First-principles data

F/α-cristobalite SiO2(101) at a coverage of 4.9 nm⁻², etch step (*O)2SiF2 + HF(g) → (*O)SiF3 + *OH (HF breaking the Si-O back bond; once the site has reacted with 1 HF), 1.63 nm² surface cell
functional: r2SCAN+rVV10
remark: charges from the smooth valence density
Bader charge of the reacting Si atom at the transition state: 3.28 e
Bader charge of the reacting O atom at the transition state: -1.55 e
Bader charge of the reacting F atom at the transition state: -0.79 e
Bader charge of the reacting H atom at the transition state: 0.70 e